Computed values

Formula & Symmetry & System & Functional & Remark & Result \\
\hline
formation of [GaCl(H$_2$O)$_5$]²⁺ from [Ga(H$_2$O)$_6$]³⁺ and Cl⁻ in aqueous solution with release of H$_2$O & - & - & r²SCAN-D4/SMD//B3LYP-D4 with 12 explicit outer waters & the same calculation in ωB97M-V/SMD missed its lab check; the method's mean absolute error on like measurements is 1.9 log units & lg K for complex formation at 25 °C -4.1 \\
free-standing (001) slab of polar orthorhombic (Pca21) HfO$_2$ with 2 cation layers & - & polar axis [001], coverage of 2 H$_2$O per 26 Å² on each face, with 1 H⁺ per 26 Å² shifted from the positive face to the negative face & r²SCAN+rVV10 & not checked against measurements; rough, as the bare film leaves this phase & energy change per cell on H$_2$O uptake, relative to the bare film (negative if favourable) -6.170 eV \\
bare Cu(111) & - & surface Cu atom (bonded to 9 Cu, and to N of the adsorbate; 0.1 Å above the adsorbate-free surface's top heavy atom; one of 2 alike) beside intact adsorbed MeNHNH2, coverage 1.14 per nm² & PBEsol ΔSCF on r²SCAN+rVV10 geometries & its lab check passed, but had no case like this & Cu 2p3/2 core-level binding energy relative to E$_F$ (calibrated against one experimental peak) 932.56 eV; Cu 2p3/2 core-level shift with respect to the substrate line -0.25 eV \\
Si$_{44}$N$_{62}$H$_{26}$ model of a-SiN:H with 20% hydrogen content & - & one He atom, most stable site in a single supercell, center 2.18 Å from the nearest unperturbed host atom, shortest guest–host distance d(He–H) = 2.25 Å & r²SCAN on r²SCAN+rVV10 geometries & not checked against measurements; the glass is a bond-switching model & incorporation energy E$_{inc}$ (free-gas reference, negative means bound) 0.11 eV \\
NH$_2$/NH-terminated β-Si$_3$N$_4$(0001) (6.0 NH$_2$ nm⁻², 6.0 NH nm⁻²) & - & band of the rock of NH2 bonded to Si (3 modes per cell) at the reacting site before the step N-H* + HfCp(NMe2)3 → N-Hf(C5H5)(NMe2)2* + HNMe2, 1.5 nm² surface cell & r²SCAN+rVV10 & such values missed their lab check in r2SCAN+rVV10 & harmonic frequency ω of the band's lowest-frequency mode 853 cm^-1; harmonic wave number of the uppermost mode in the band 898 cm^-1; harmonic vibrational wavenumber for light polarised along the surface normal 886 cm^-1; infrared absorption wavenumber (harmonic approx., in-plane field) 875 cm^-1 \\
C/Rh(111) adlayer system with atomic C & - & supercell area of 1.01 nm² & r²SCAN+rVV10//rev-vdW-DF2 & the slab's lower magnetic state isn't used & mean energy of formation per adsorbate from CH$_4$(g) and H$_2$(g) at 11.9 per nm² 2.59 eV \\
α-quartz silica & No. 154 & (Cu$_{i}$ + B$_{Si}$) complex, charge -1, spin 1/2, about C2 symmetry, nucleus: B with 4 O at 1.43 to 1.51 Å, part of the defect, 2.65 Å from the atom with the most spin & DD-PBE0 on HSE06 geometries & this charge is never the stable one & a$_{iso}$(¹¹B) 0.29 MHz; A$_{dip}$(¹¹B) (A∥ = A$_{iso}$ + 2A_dip) 0.29 MHz; ¹¹B quadrupolar coupling constant C$_Q$ -0.90 MHz; net spin within the atom's Voronoi cell 0.000 electrons \\
rutile SnO2 & P42/mnm & F migration by the interstitial mechanism, path: the lowest for long-range travel along one line, charge -1 & HSE06 hybrid DFT & not checked against measurements & diffusion barrier 0.08 eV; pressure derivative of the migration barrier, dE_m/dP 0.6 Å³; strain derivative of the migration barrier for biaxial strain in the (001) plane (tensile positive) -6 meV/%; smallest signed change in migration barrier per unit tensile strain over all orientations, uniaxial stress along [100] -43 meV/%; (∂E$_m$/∂ε)_max over orientations, uniaxial stress along [100], tension positive 40 meV/% \\
silicon-I & - & Al$_{i}$, charge +2, spin 1/2, about Td symmetry, nucleus: Si with 4 Si at 2.35 to 2.36 Å, 4.85 Å from the atom with the most spin, mean of 4 alike & DD-PBE0 on HSE06 geometries & - & net spin within the atom's Voronoi cell 0.050 electrons \\
elementary step Mo(CH$_3$)Cl* + * → Mo(CH$_3$)* + Cl* on Mo(321) & - & - & r²SCAN+rVV10//rev-vdW-DF2 & the same calculation in rev-vdW-DF2 missed its lab check & E$_{TS}$ − E$_{IS}$, with the adsorbed reactant as initial state 0.06 eV \\
clean ruthenium (0001) surface & - & tetrakis(ethylmethylamido)hafnium adsorbed on a full inhibitor layer of acetic acid (bound by AcOH → C2H3O2* + ½ H2; 7.6 per nm²), less one molecule per cell,, surface cell area 1.57 nm² & transition-state theory on optB88-vdW//r²SCAN+rVV10 & not checked against measurements; with estimated vibrations & 150 °C rate constant for desorption as the intact molecule, as log10(k/s⁻¹) 10.6; 250 °C rate constant for desorption as the intact molecule, as log10(k/s⁻¹) 12.5 \\
substitutional Y on the Hf site paired with one oxygen vacancy at the head-to-tail 90° (011) domain wall in Pca2₁ HfO$_2$ & - & a twin that exchanges b and c, by the operation (a,c,b), charge +1, defect at (0, 0, 0) and (0.25, -0.25, -0.25) of the non-polar parent's cell, 3-fold O site, one defect per 74 Å² of wall & r²SCAN+rVV10 & not checked against measurements; the periodic cell distorts the wall's potential step; uncorrected for its images' field, which can attract the wall & absolute energy difference between the two domains 0.000 eV \\
ordered In$_{0.75}$Al$_{0.25}$As & No. 215 & Cl$_{i}$, alloy with an ordered atomic arrangement & r²SCAN+rVV10 with HSE06 band edges & a lower state may be missing & zero-phonon line for hole capture in charge state -1 0.74 eV \\
hydroxylated α-Al2O3(0001), with 15.3 bridging OH per nm² & - & reaction O-H* + Zr(NMe2)4 → O-Zr(NMe2)3* + HNMe2 (first ligand exchange), 1.37 nm² cell & r²SCAN+rVV10 & - & ZPE correction to the adsorption energy of the unreacted adsorbed state 0.01 eV; ZPE contribution to the overall reaction energy, with reactants and products both at infinite separation 0.01 eV \\
amorphous 1:1:2 indium-gallium-zinc oxide & - & In atom (bonded to 5 O; to 6 O without the defect; 2.78 Å from the defect) at an O vacancy holding two H (charge +2; as one H on metal and a hydroxyl; the missing O was bonded to 3 In and 1 Zn; nearest metals Zn at 1.9 Å, In at 2.0 Å, In at 2.3 Å, In at 2.9 Å and Zn at 3.7 Å) & HSE06 on r²SCAN geometries & such values missed their lab check, which had only other elements; a learned potential made the glass & ¹¹⁵In C_Q -131 MHz \\
clean amorphous InGaZnO$_4$ & - & C atom (bonded to H and 2 C; one of 6 alike) of intact adsorbed MgCp2, at a coverage of 0.86/nm² & HSE06 ΔSCF on r²SCAN+rVV10 geometries & its lab check passed, but had no case like this; one small patch, and a learned potential made the glass; partly dissociated, with a bond stretched by over 18%; at best metastable, as a reacted form is lower & C 1s XPS peak position on a binding-energy scale zeroed at the adsorbate-free surface's vacuum level and calibrated with one measured line 289.60 eV \\
interface-adjacent As vacancy in the Al$_2$O$_3$/In$_{0.5}$Ga$_{0.5}$As(001) heterostructure with a cation-terminated In$_{0.5}$Ga$_{0.5}$As surface & - & (2 Ga, 2 In)-coordinated site in In$_{0.5}$Ga$_{0.5}$As, d = 4.8 Å from interface 2, lower cation-terminated (001) face in contact with Al$_2$O$_3$ & HSE06 hybrid DFT & one site in one model; this method missed its lab check & disproportionation energy U_eff for 2 D^q → D^(q+1) + D^(q−1), q = +2 -0.62 eV; disproportionation energy U_eff for 2 D^q → D^(q+1) + D^(q−1), q = +1 1.23 eV; disproportionation energy U_eff for 2 D^q → D^(q+1) + D^(q−1), q = 0 -0.24 eV \\
F on S's site beside a vacancy of S in the same plane in free-standing monolayer 2H-MoS2 & - & - & r²SCAN+rVV10+SOC & such values missed their lab check & (+1/0) defect level above the top of the valence band 0.57 eV; (+1/0) defect level below the bottom of the conduction band 1.16 eV; position of the +1/0 defect transition level relative to E$_{vac}$ -5.55 eV; (0/−1) defect level above the top of the valence band 1.66 eV; (0/−1) defect level below the bottom of the conduction band 0.07 eV; position of the 0/-1 defect transition level relative to E$_{vac}$ -4.46 eV \\
gas-phase dissociative electron attachment e⁻ + GeH2(OMe2) → GeH(OMe2) + H⁻ & - & - & ωB97M-V//ωB97X-D3(BJ) & not checked against measurements & thermochemical threshold at 0 K 2.24 eV \\
aqueous Sn-O scission with OH⁻ as the etching species (Sn(OH)$_3$-OSn(OH)$_3$ cluster for SnO$_2$) & - & 3 extra explicit H2O, [etchant] = 1 M, hydrolysis pathway & B3LYP-D4/C-PCM & this method missed its lab check; the metal has fewer neighbors than in many solids, so may react far more easily than its film; the metal may hold too few waters; ωB97M-V's barriers on metals are below measured ones; forms with a further bridge, which can be much lower, were left out & Gibbs free energy at 25 °C of the upper point relative to the lower point (points taken from the ωB97M-V barrier) 43.4 kJ/mol \\
reaction WBr5* + H* → WBr4* + HBr* on Si-terminated tetragonal WSi2(112) & - & - & optB88-vdW//rev-vdW-DF2 & this method puts whole depositions too far uphill; the surface itself rearranges & ΔE of reaction with adsorbates at infinite separation 1.27 eV \\
loss of H⁺ from [YF(H$_2$O)$_7$]²⁺ to form [YF(OH)(H$_2$O)$_6$]⁺ in aqueous solution & - & - & r²SCAN-D4/SMD//B3LYP-D4 with no outer waters and a literature proton hydration energy & the same calculation in ωB97M-V/SMD missed its lab check; the method's mean absolute error on like measurements is 4.0 log units & acid dissociation constant (pKa) at 25 °C 10.1 \\
amorphous 3:1:2 indium-gallium-zinc oxide & - & Zn atom (bonded to 4 O; 2.46 Å from the defect) at interstitial H (charge -1; as a hydroxyl; nearest metals Zn at 2.5 Å, Ga at 2.9 Å, In at 2.9 Å, Ga at 2.9 Å and In at 3.0 Å) & HSE06 on r²SCAN geometries & such values missed their lab check; a learned potential made the glass; it may ionize in a larger cell; metals trap two of the electrons, and in HSE06 such forms are almost never as stable as charge +1 & C_Q(⁶⁷Zn) 25.3 MHz \\
gas-phase dissociative ionization e⁻ + InMe2(OAc) → InMe2⁺ + OAc + 2 e⁻ & - & - & r²SCAN-D4//ωB97X-D3(BJ) & not checked against measurements & thermochemical threshold at 0 K 10.12 eV \\